Compound	Symmetry	System	Method	Remark	Surface energy [J/m²]
(100)-oriented BaMnRhP2 surface	I-4m2	5.9-Å-thick slab	r2SCAN	doubtful	0.97